{"formula": "HfSbPS6", "sg": "P2_1/c, #14", "xc": "r²SCAN+rVV10", "E_f [eV per atom]": -0.74}
{"formula": "HgBeO2", "sg": "P2_1, #4", "xc": "r²SCAN+rVV10", "E_f [eV per atom]": -1.68}